Calculated properties

ZB GaAs, gallium-site tin next to arsenic-site silicon, q = 0, C3v
functional: DFT (r2SCAN)
average distance between the defect Si and its 3 neighbouring Ga atoms in a supercell of 64 lattice sites sampled at a single k-point: 2.374 Å
total spin magnetic moment: 0 μ_B